DFT results

r2SCAN+rVV10 gives the reaction Al-O + H2S → Al-SH + H-O of one molecule with one Al-O bond in non-crystalline Al2O3 (one scissile bond of 1.88 Å chosen for a low-energy transition state and product, 5 O around the attacked Al, 3 Al around the leaving O at 94° and 131° to the scissile bond) (remark: a learned potential made the glass; other bonds change too) a zero-point vibrational energy correction for the pre-reactive complex with respect to the separated molecule and glass of 0.13 eV.
r2SCAN+rVV10 gives the reaction Si-CH3 + NH3 → Si-NH2 + CH4 of one molecule with one Si-CH3 bond in Si36N22C28H54 model of a-SiCN:H at 39 at% H (for one representative 1.87 Å Si–C bond, attacked Si coordinated by 2 N and 2 C, leaving C by 3 H and 1 Si, at 110°, 111° and 113° to the breaking bond) (remark: the glass is a bond-switching model) a zero-point vibrational energy correction for the pre-reactive complex with respect to the separated molecule and glass of 0.12 eV, a ZPE correction to the TS energy (relative to the gas-phase molecule and the empty glass) of -0.03 eV and a ZPE of products minus ZPE of reactants (free gas and empty glass as reactants, by-product removed to the gas phase) of 0.01 eV.
r2SCAN+rVV10 gives the reaction Si-O + HBr → Si-Br + H-O of one molecule with one Si-O bond in P-doped silica glass (PSG, atomic P/Si = 1/8, Si32P4O74 supercell) (a single typical 1.62 Å bond between the attacked Si (bound to 4 O) and the leaving O (bound to 2 Si, bond angle 148°)) (remark: the glass is a bond-switching model) a zero-point vibrational energy correction for the pre-reactive complex with respect to the separated molecule and glass of 0.06 eV and a zero-point contribution to the energy of reaction (referenced to the isolated molecule and pristine glass) of 0.14 eV.
r2SCAN+rVV10 gives the reaction Al-O + NH3 → Al-NH2 + H-O of one molecule with one Al-O bond in non-crystalline Zr2Al2O7 (single typical site, bond length 1.96 Å, target Al coordination: 5 O, leaving O coordination: 1 Al and 2 Zr, angles to the bond at O: 102°, 139°) (remark: a learned potential made the glass; other bonds change too) a zero-point vibrational energy correction for the pre-reactive complex with respect to the separated molecule and glass of 0.17 eV.